Calculated properties

Zr4O (zirconium oxide) [Cmce] / r²SCAN / minimum zirconium–oxygen bond distance d_min 2.26 angstrom
LaPt2CuGa [I-4m2] / r²SCAN / minimum platinum–copper bond distance d_min 2.55 angstrom / minimum platinum–gallium bond distance d_min 2.55 angstrom / minimum lanthanum–platinum bond distance d_min 3.19 angstrom
Rb2LiYbCl6 [Fm-3m] / r2SCAN+rVV10 / minimum lithium–chlorine bond distance d_min 2.52 angstrom / minimum ytterbium–chlorine bond distance d_min 2.57 angstrom / minimum rubidium–chlorine bond distance d_min 3.60 angstrom
CrPo2 [Pnnm] / r2SCAN+rVV10 / minimum chromium–polonium bond distance d_min 2.84 angstrom